According to HSE, hafnium-site magnesium paired with hafnium-site tantalum (MgHf–TaHf) in monoclinic HfO$_{2}$ (P2$_{1}$/c, No. 14) (charge 0, spin 1/2, about C1 symmetry, nucleus: Ta with 7 O at 1.88 to 2.27 Å, part of the defect, 3.72 Å from the atom with the most spin) (remark: transition-metal guests' couplings missed their lab check; this charge is never the stable one; the PAW potential made test molecules' isotropic parts too large; the isotropic part lacks core polarization; in a test radical the isotropic part was over 25% off the all-electron value) has an isotropic ¹⁸¹Ta hyperfine coupling a of -1.12 MHz.
At the r²SCAN level, an O atom (bonded to 2 Ga and 1 Zn; 1.70 Å from the defect) at interstitial H (charge -1; as a hydroxyl; nearest metals Ga at 2.3 Å, Zn at 2.5 Å, Ga at 2.7 Å, Zn at 2.8 Å and Ga at 2.9 Å) in amorphous Ga-Zn oxide (Ga:Zn = 2:1) (remark: such values missed their lab check; a learned potential made the glass; metals trap two of the electrons) shows a quadrupole coupling C_Q of ¹⁷O of 4.26 MHz and a field-gradient asymmetry η of 0.47.
At the r2SCAN on r2SCAN+rVV10 geometries level, an F atom (in F5Mo; bonded to Mo; F-Mo 1.85 Å; one of 2 alike) of reacted MoF6 (split into F5MoO (with O from the slab, on Zn) and F (on Zn)) on wurtzite (B4) ZnO with a bare (10$\bar{1}$0) surface (adsorbate coverage of 0.75 per nm²) (remark: other products may be lower) shows a Bader charge of F (ground state) of -0.58 e and a range of the initial-state F 1s shifts over the like atoms (highest less lowest) of 0.06 eV.
According to r2SCAN+rVV10 on rescaled rev-vdW-DF2 geometries, a single Nb_Si defect 2.7 Å beneath the Si-terminated IrSi(011) surface (crystal axes b, a, c in order of increasing length) (remark: the same calculation in rev-vdW-DF2 missed its lab check on pure metals; a whole plane shifted sideways, so it may depend on the slab's size; reference state: a whole plane shifted sideways, so it may depend on the slab's size) has a segregation energy (from the like site 4.5 Å deep, negative if this site is favored) of -0.39 eV.